Computed values

Ir7Ag [Fm-3m] by RPA@r2SCAN → ΔH$_{f}$ 0.2 eV atom⁻¹
ZrW2S8 [P-3m1] by vdW-DF2 → ΔH$_{f}$ -0.9 eV atom⁻¹
Re$_{2}$WS$_{4}$Te$_{2}$ [P3m1] by DFT-LDA (remark: doubtful: it includes the strain energy of another functional's geometry) → ΔH$_{f}$ -0.3 eV atom⁻¹
Ag4SeF2 [I4/mmm] by SevenNet-l3i5+D3(BJ) (machine-learned potential) → ΔH$_{f}$ -0.4 eV atom⁻¹
LuVNO [P4/mmm] by TPSS (remark: doubtful: it includes the strain energy of another functional's geometry) → ΔH$_{f}$ -1.9 eV atom⁻¹
Hf$_{3}$PtS$_{2}$Se$_{6}$ [P2/m] by PET-OMat-S+D3(BJ) (machine-learned potential) → ΔH$_{f}$ -1.1 eV atom⁻¹
Li$_{2}$Bi$_{2}$ZrO$_{4}$Se$_{2}$ [I4/mmm] by r2SCAN+D3(BJ) → ΔH$_{f}$ -1.9 eV atom⁻¹
PbSnSeTe [P3m1] by SCAN (remark: doubtful: it includes the strain energy of another functional's geometry) → ΔH$_{f}$ -0.2 eV atom⁻¹
Co$_{2}$Zn$_{2}$CdSn [Amm2] by MACE-MPA-0 (machine-learned potential) → ΔH$_{f}$ 0.0 eV atom⁻¹
BeHgZn3Se5 [Imm2, #44] by r2SCAN meta-GGA → ΔH$_{f}$ -0.7 eV atom⁻¹
Lu$_{2}$ScAgO$_{6}$ [P$\bar{1}$] by r2SCAN meta-GGA → ΔH$_{f}$ -3.0 eV atom⁻¹
AsS$_{2}$ [P$\bar{3}$m1] by HSE06+D3(BJ) (remark: doubtful: it includes the strain energy of another functional's geometry) → ΔH$_{f}$ 0.0 eV atom⁻¹
potassium astatide (KAt) [F$\bar{4}$3m] by DFT (PBEsol) → ΔH$_{f}$ -1.3 eV atom⁻¹
Y$_{3}$Fe$_{2}$Co$_{6}$Ni [R$\bar{3}$m] by PET-OMat-S (machine-learned potential) → ΔH$_{f}$ -0.2 eV atom⁻¹
YFe$_{2}$Ge$_{2}$ [I4/mmm] by PET-OMat-S (machine-learned potential) (remark: doubtful: it relaxed to a cell whose proportions differ from the given one's by over 8%) → ΔH$_{f}$ -0.5 eV atom⁻¹
NbV2Sb [Cmcm] by PET-MAD-S 1.6 (machine-learned potential) → ΔH$_{f}$ 0.0 eV atom⁻¹